compound & symmetry & theory & result \\
\hline
Ag1 La1 Si3 Sr1 & Fmmm & r²SCAN & ρ$_a$(300 K) 70 μΩ-cm; ρ (I ∥ b) at room temperature 150 μΩ-cm; c-axis resistivity at room temperature 58 μΩ-cm \\
Ni2 P2 Sr1 & I4/mmm & r²SCAN & ρ$_a$(300 K) 24 μΩ-cm; c-axis resistivity at room temperature 64 μΩ-cm \\
P1 Sb1 Ti1 Zr1 & P6$_3$mc & r²SCAN & ρ$_a$(300 K) 33 μΩ-cm; c-axis resistivity at room temperature 34 μΩ-cm \\
Cu4 In2 Sc1 Ti1 & P4/mmm & r²SCAN & ρ$_a$(300 K) 15 μΩ-cm; c-axis resistivity at room temperature 15 μΩ-cm \\
Ge1 Ni1 Pd1 & P4/nmm & r²SCAN & ρ$_a$(300 K) 11 μΩ-cm; c-axis resistivity at room temperature 12 μΩ-cm \\
Al1 Ni3 Pt4 & I4/mmm & PBEsol & ρ$_a$(300 K) 14 μΩ-cm; c-axis resistivity at room temperature 30 μΩ-cm \\
Al2 Mn1 & Cmcm & PBEsol & ρ$_a$(300 K) 33 μΩ-cm; ρ (I ∥ b) at room temperature 150 μΩ-cm; c-axis resistivity at room temperature 33 μΩ-cm \\
La2PtAuAl6 & P4mm & r²SCAN & ρ$_a$(300 K) 24 μΩ-cm; c-axis resistivity at room temperature 36 μΩ-cm \\
Dy1 Pt1 Si1 & Pnma & r²SCAN & ρ$_a$(300 K) 51 μΩ-cm; ρ (I ∥ b) at room temperature 23 μΩ-cm; c-axis resistivity at room temperature 41 μΩ-cm \\
As2 Mn1 Ti1 & P$\bar{3}$m1 & PBEsol & ρ$_a$(300 K) 41 μΩ-cm; c-axis resistivity at room temperature 24 μΩ-cm \\
YPt5Al2 & I4/mmm & r²SCAN & ρ$_a$(300 K) 11 μΩ-cm; c-axis resistivity at room temperature 9.4 μΩ-cm \\
Pd1 Rh2 Sn3 Y3 & P$\bar{6}$2m & r²SCAN & ρ$_a$(300 K) 50 μΩ-cm; c-axis resistivity at room temperature 18 μΩ-cm \\
Ba1 Ga4 Pt2 & Immm & PBEsol + spin-orbit coupling & ρ$_a$(300 K) 12 μΩ-cm; ρ (I ∥ b) at room temperature 24 μΩ-cm; c-axis resistivity at room temperature 28 μΩ-cm \\
Hf2 Ni1 V3 & R$\bar{3}$m & PBEsol + spin-orbit coupling & ρ$_a$(300 K) 56 μΩ-cm; c-axis resistivity at room temperature 110 μΩ-cm \\
Al3 Ni5 & Cmmm & r²SCAN & ρ$_a$(300 K) 10 μΩ-cm; ρ (I ∥ b) at room temperature 19 μΩ-cm; c-axis resistivity at room temperature 11 μΩ-cm \\
Ba1 Ge3 Pt1 & I4mm & r²SCAN & ρ$_a$(300 K) 19 μΩ-cm; c-axis resistivity at room temperature 28 μΩ-cm \\